Calculated properties

[r²SCAN + SOC] Ba₄SrSn₅O₁₅ in P4/mmm: Seebeck coefficient Sa of the undoped material at 900 K = -742 uV/K
[r²SCAN + SOC] SrGaAlTe₄ in P4/nbm (remark: The undoped crystal's own electrons and holes change the coefficient by 10 μV/K or more up to 10¹⁸ per cm³ at 900 K, and the second set's often at heavier doping and lower temperature too. Those values hang on the gap, and on giving electrons and holes the same relaxation time. r2SCAN usually makes a gap too narrow. HSE06 gives these bands a gap of 1.33 eV): undoped Seebeck coefficient at 600 K = -436 uV/K, undoped Seebeck coefficient at 900 K = -327 uV/K
[r²SCAN + SOC] Ag2Te2O7 in Imma (remark: The undoped crystal's own electrons and holes change the coefficient by 10 μV/K or more up to 10²¹ per cm³ at 300 K, up to 10²¹ at 600 K and up to 10²¹ at 900 K, and the second set's often at heavier doping and lower temperature too. Those values, of which some even have their sign reversed, hang on the overlap, and on giving electrons and holes the same relaxation time. r2SCAN can close a real gap. HSE06 gives these bands a gap of 0.65 eV; The holes are so heavy that they may hop rather than move in bands, which the calculation assumes): Seebeck coefficient Sa of the undoped material at 300 K = -91 uV/K, Seebeck coefficient Sa of the undoped material at 600 K = -92 uV/K, Seebeck coefficient Sa of the undoped material at 900 K = -95 uV/K, Sb (undoped, 300 K) = -57 uV/K, Sb (undoped, 600 K) = -75 uV/K, Sb (undoped, 900 K) = -84 uV/K
[r²SCAN + SOC] Ba₂HfTe₂S₂ in I4/mmm (remark: The undoped crystal's own electrons and holes change the coefficient by 10 μV/K or more up to 10¹⁸ per cm³ at 300 K, up to 10¹⁹ at 600 K and up to 10²⁰ at 900 K, and the second set's often at heavier doping and lower temperature too. Those values, of which some even have their sign reversed, hang on the gap, and on giving electrons and holes the same relaxation time. r2SCAN usually makes a gap too narrow. HSE06 gives these bands a gap of 0.56 eV): undoped Seebeck coefficient at 300 K = -108 uV/K, undoped Seebeck coefficient at 600 K = -83 uV/K, undoped Seebeck coefficient at 900 K = -77 uV/K
[HSE06 + SOC] Sr₃SnSe₄ in Pmm2: undoped Seebeck coefficient at 600 K = -83 uV/K, undoped Seebeck coefficient at 900 K = -58 uV/K
[r²SCAN + SOC] KTlO₂ in R3̄m (remark: The undoped crystal's own electrons and holes change the coefficient by 10 μV/K or more up to 10¹⁸ per cm³ at 900 K, and the second set's often at heavier doping and lower temperature too. Those values hang on the gap, and on giving electrons and holes the same relaxation time. r2SCAN usually makes a gap too narrow. HSE06 gives these bands a gap of 2.04 eV): Seebeck coefficient Sa of the undoped material at 900 K = -526 uV/K, Seebeck coefficient Sc of the undoped material at 900 K = -642 uV/K
[HSE06 + SOC] Ag₂Sc₂HfS₆ in P3̄1m: Seebeck coefficient Sa of the undoped material at 900 K = -86 uV/K, Seebeck coefficient Sc of the undoped material at 900 K = 616 uV/K
[HSE06 + SOC] BiCuW₂O₈ in P1̄: Seebeck coefficient S of the undoped material in its most conductive direction at 900 K = -945 uV/K, undoped Seebeck coefficient along the second-best conducting direction at 900 K = -287 uV/K, undoped Seebeck coefficient along the third-best conducting direction at 900 K = -114 uV/K
[r²SCAN + SOC] CuGa3P2Se2 in P-4m2 (remark: The undoped crystal's own electrons and holes change the coefficient by 10 μV/K or more up to 10¹⁹ per cm³ at 900 K, and the second set's often at heavier doping and lower temperature too. Those values hang on the gap, and on giving electrons and holes the same relaxation time. r2SCAN usually makes a gap too narrow. HSE06 gives these bands a gap of 1.53 eV): Seebeck coefficient Sa of the undoped material at 600 K = -463 uV/K, Seebeck coefficient Sa of the undoped material at 900 K = -331 uV/K, Seebeck coefficient Sc of the undoped material at 600 K = -656 uV/K, Seebeck coefficient Sc of the undoped material at 900 K = -486 uV/K
[HSE06 + SOC] palladium disulfide in C2/m: undoped Seebeck coefficient at 600 K = -144 uV/K, undoped Seebeck coefficient at 900 K = -118 uV/K
[r²SCAN + SOC] TiPdSi in Pnma (remark: The undoped crystal's own electrons and holes change the coefficient by 10 μV/K or more up to 10²¹ per cm³ at 300 K, up to 10²¹ at 600 K and up to 10²¹ at 900 K, and the second set's often at heavier doping and lower temperature too. Those values hang on the overlap, and on giving electrons and holes the same relaxation time. HSE06 gives these bands no gap): Seebeck coefficient Sa of the undoped material at 300 K = 63 uV/K, Seebeck coefficient Sa of the undoped material at 600 K = 51 uV/K, Seebeck coefficient Sa of the undoped material at 900 K = 32 uV/K, Sb (undoped, 300 K) = 10 uV/K, Sb (undoped, 600 K) = 2 uV/K, Sb (undoped, 900 K) = 10 uV/K
[HSE06 + SOC] ordered GeTe₀.₇₅Se₀.₂₅ in R3m: Seebeck coefficient Sa of the undoped material at 300 K = 476 uV/K, Seebeck coefficient Sa of the undoped material at 600 K = 260 uV/K, Seebeck coefficient Sa of the undoped material at 900 K = 193 uV/K, Seebeck coefficient Sc of the undoped material at 300 K = -186 uV/K, Seebeck coefficient Sc of the undoped material at 600 K = -53 uV/K, Seebeck coefficient Sc of the undoped material at 900 K = -16 uV/K